Formula	Space group	Case	Theory	Remark	Result
CuBa2F6	Cmce	neutral F-site vacancy (3-fold site), 36 atoms per supercell	BLYP	-	total magnetization of the cell 3 μB; largest local magnetic moment (spin contribution) 0.591 μB
Zn6Y2Ge3	P-62m	-	PBEsol	-	DOS within ~0.4 eV of E_F 0.181 states/eV per atom; Voigt–Reuss–Hill shear modulus 55.17 GPa; polycrystalline Young's modulus (Hill) 137.5 GPa; elastic constant C11 163.9 GPa; elastic constant C12 60.96 GPa; elastic constant C13 48.93 GPa
Al2Ga2B2AsP5	C2	-	HSE06	-	ΔE_f -0.32 eV/atom
(101) Tl2SeI4 surface	I4/mmm	slab thickness = 11.7 Å	r2SCAN	-	calculated band-gap energy 1.50 eV
Mn2TaHf	P4/mmm	-	PBEsol	without LO-TO splitting	highest-frequency Γ mode without LO–TO splitting 277 cm-1
(110) Co5Fe surface	P4/mmm	slab thickness = 3.5 Å	PBEsol+SOC	-	DOS within ~0.2 eV of E_F 1.305 states/eV per atom; largest local magnetic moment (spin contribution) 2.851 μB; maximum magnitude of the site-projected orbital moment 0.096 μB
Ag3Cu7	P4mm	-	BEEF-vdW	-	DOS within ~0.2 eV of E_F 0.294 states/eV per atom
CoLa2SrBaTe2O12	R3	-	PBEsol	-	longitudinal acoustic velocity (polycrystalline average) 5.056 km/s; polycrystalline shear wave velocity 2.625 km/s; Debye temperature derived from elastic moduli 370.0 K
(010) Zn6AuPt2 surface	C2/m	slab thickness = 3.8 Å	HSE12s	doubtful: it includes the strain energy of another functional's geometry	surface energy 1.07 J/m²
Zn2CdMgTe4	R3m	neutral Cd-on-Zn antisite (site 1 of 2), 32 atoms per supercell	r2SCAN	-	calculated largest spacing between adjacent energy levels near the Fermi level 1.463 eV; calculated highest occupied to lowest unoccupied eigenvalue gap 1.463 eV
Ag2LaCa2Ge2	-	(11-20)-cut slab, film thickness ~11 Å, plane indexed on the ordered lattice, Li replacing the outermost Ag atoms	HSE06	-	DOS within ~0.2 eV of E_F 0.351 states/eV per atom
V2Si2O7	Fd-3m	S substitutional on O (next to 4 V), 1 in every 28 substituted	SOGGA11	-	total magnetization of the cell 16 μB; largest local magnetic moment (spin contribution) 1.888 μB